Computed values

When a Ga–F defect pair (Ga_Si–F_C) in 4H-silicon carbide (4H polytype, charge +1, spin 1/2, on the hexagonal site of Si and the quasi-cubic site of C, about C1 symmetry, nucleus: Si with 4 C at 1.84 to 1.90 Å, 3.14 Å from the atom with the most spin) is calculated with HSE06 (remark: this charge is never the stable one; the isotropic part lacks core polarization), the ²⁹Si HFC Axx (principal value of smallest magnitude) is -79.2 MHz, the ²⁹Si A-tensor principal component of second-largest magnitude is -79.4 MHz and the largest-magnitude principal value of the ²⁹Si hyperfine tensor is -83.0 MHz.
We ran r2SCAN ΔSCF on r2SCAN+rVV10 geometries on a surface O atom (bonded to 3 Zn, and to Al of the adsorbate; 0.8 Å below the adsorbate-free surface's top heavy atom) beside the adsorbed product of the step AlMe2* → AlMe* + Me* (earlier: AlMe3 monomer dissociates at its bond to Me) on wurtzite (B4) ZnO with a bare (10-10) surface (surface coverage 0.75 nm⁻²) (remark: its lab check passed, but had no case like this; the product may have lower forms) and found that its O 1s binding energy (referenced to the vacuum level of the adsorbate-free surface, calibrated to one measured line) is 536.09 eV, its binding energy offset of the oxygen 1s photoemission peak from the substrate's own peak is 0.62 eV, its O 1s CLS in the initial-state approximation, relative to the substrate peak is 0.35 eV and its O 1s core-level shift from the substrate line (final-state part only) is 0.27 eV.
When the band of the O-H stretch of weakly hydrogen-bonded OH bonded to Si (the higher in wavenumber of 2 such; 3 modes per cell) at the reacting site before the step O-H* + HfI4 → O-HfI3* + HI on α-cristobalite SiO2(101) with a single-silanol density of 4.9 nm⁻² (cell area 1.6 nm²) is calculated with rev-vdW-DF2, the d_avg of the bonds involved in the stretching mode is 0.976 angstrom.
When polar o-Hf0.5Zr0.5O2 co-doped on the cation sublattice with La (9.38%) and V (9.38%) (zero pressure, one Hf13Zr13La3V3O64 SQS) is calculated with PBEsol (remark: the polar phase is strongly distorted), the mean strain-clamped static permittivity, electronic plus ionic is 33.7, the static dielectric constant along the long a axis at fixed strain is 24.9, the static relative permittivity εr along the b axis at constant strain is 34.1 and the static dielectric constant along the polar c axis at fixed strain is 41.9.
When one impact of a neutral 5 eV Cl atom on amorphous InGaZnO4 (bare surface) (θ = 0°, aim point 0.1 Å from the topmost In atom, impact parameters 1.69 Å to O at the top and 0.10 Å to In at 1.2 Å below the top, T = 0 K, depth positive below the host's topmost atom and negative above) is calculated with r2SCAN molecular dynamics (remark: one trajectory, not a mean; a learned potential made the glass), the projectile depth d(t = 1.3 fs) is -2.93 angstrom, the projectile depth d(t = 13.1 fs) is -2.30 angstrom, the projectile depth d(t = 24.6 fs) is -1.67 angstrom, the projectile depth d(t = 36.4 fs) is -1.04 angstrom, the projectile depth d(t = 47.5 fs) is -0.66 angstrom and the projectile depth d(t = 64.3 fs) is -0.93 angstrom.
When the aqueous cleavage of the Si-O bond of SiF-O at a corner of the prism Si6O9, on the edge between its two triangles, whose other corners bear H (a cluster model of SiO2) by F⁻ (3 further explicit waters, etchant at 1 mol/L, associative path) is calculated with PBE0-D3(BJ)/SMD//B3LYP-D4 (remark: this method missed its lab check), the activation free energy at 25 °C (largest rise from the reactants or any earlier minimum) is 55.2 kJ/mol and the per-bond log10 TST rate (rate in s⁻¹) for 1 M etchant at T = 25 °C is 3.1.
When RuH2(PF3)4 on the Al-terminated (100) surface of RuAl precovered with 13.6 H/nm² (surface cell area 1.61 nm²) is calculated with optB88-vdW//rev-vdW-DF2 (remark: the same calculation in rev-vdW-DF2 missed its lab check on clean surfaces; an adsorbed state may be short-lived; it may split as it lands), the adsorption energy E_ads (negative = bound) is -1.78 eV.
We ran HSE06 on Ca on Zr's site next to a vacancy of O in monoclinic ZrO2 [P21/c] (charge -1, spin 1/2, on the O site with 3 Zr at a mean 2.09 Å, about C1 symmetry, nucleus: Zr with 6 O at 2.05 to 2.27 Å, 3.48 Å from the atom with the most spin) (remark: hardly checked against measurements for such a metal; much of the isotropic part may be the PAW potential's error; the isotropic part is numerically unsure by about 3 MHz; the orbital term is left out, and may be large; the isotropic part lacks core polarization) and found that its A(⁹¹Zr) principal value (smallest in magnitude) is -32.8 MHz, its intermediate-magnitude principal value of the ⁹¹Zr hyperfine tensor is -40.3 MHz and its ⁹¹Zr hyperfine interaction tensor eigenvalue of greatest magnitude is -73.0 MHz.
When a H–S defect pair (H_i–S_As) in CuAu-I ordered In0.5Ga0.5As (In and Ga in alternate (001) planes (the real alloy is mostly random), charge 0, Cs symmetry, local vibrational mode: the 3rd highest of 5, a bend or wag of H across its bond to Ga) is calculated with RPBE at r2SCAN's lattice, the harmonic mode frequency ω (64-site supercell, Brillouin zone sampled at one point) is 670 cm⁻¹.
We ran rev-vdW-DF2 on the band of the bend of NH bonded to two Si (mixed with the antisymmetric Si-N stretch of NH bonded to two Si; the higher in wavenumber of 2 such; one mode per cell) at the reacting site before the step N-H* + Hf(NMe2)4 → N-Hf(NMe2)3* + HNMe2 on amorphous Si3N4 with 4.3 NH2/nm² and 4.3 NH/nm² (cell area 1.2 nm²) (remark: such values missed their lab check in r2SCAN+rVV10; one small patch, and a learned potential made the glass) and found that its harmonic frequency ω is 1089 cm⁻¹.
We ran harmonic transition-state theory on r2SCAN+rVV10//rev-vdW-DF2 on the cyclo[C(CH2CH3)CH2CH2CH2CH2](a) → cyclo[C(CH2CH3)CH2CH2CH2CH](a) + H(a) step on a Ni2Al3(10-11) slab with Al termination (remark: the same calculation in rev-vdW-DF2 missed its lab check on barriers) and found that its log10 of the forward rate constant in s⁻¹ at 200 °C is 2.1, its log10 of the forward rate constant in s⁻¹ at 300 °C is 4.1, its log10 of the forward rate constant in s⁻¹ at 400 °C is 5.5 and its log10 of the site-normalized backward rate constant in s⁻¹ at unit coverages, 300 °C is 0.0.
When Mn at an interstitial site in magnesium oxide (lowest-energy state along the hop path) is calculated with r²SCAN (remark: a rival form or path lies close; the supercell may bias an open shell's anisotropy; not checked against measurements), the diagonal component of the isotropic elastic dipole tensor, P11 = P22 = P33 (charge state +2, EF at VBM, positive for lattice expansion) is 28.9 eV.